Calculated properties

According to DFT-PBEsol, ScAlO3 [C2/m] has an average Al-site bond length (4 nearest neighbors) of 1.787 Å.
At the DFT-PBEsol level, InAl3N4 [Pm] shows an average Al-site bond length (4 nearest neighbors) of 1.918 Å.
At the DFT-PBEsol level, ordered Al$_{0.5}$Ga$_{0.5}$P$_{0.75}$As$_{0.25}$ [Pm] shows an average Al-site bond length (4 nearest neighbors) of 2.387 Å.
At the DFT-PBEsol level, AlGaAs2 [Pm] shows an average Al-site bond length (4 nearest neighbors) of 2.457 Å.